Simulation summary

hybrid DFT (HSE06) gives O5Sc2Sr2 (P4/mmm) (keeping the Sr2Lu2O5 lattice) a ⟨dNN⟩ of 2.248 Å and a mean Sc-site bond distance (CN = 5) of 2.112 Å. rVV10 gives C16H4F6P2Se2 (P-1) (at a pressure of 6 GPa) a directionally averaged hole effective mass (harmonic mean) of 1.380 mₑ.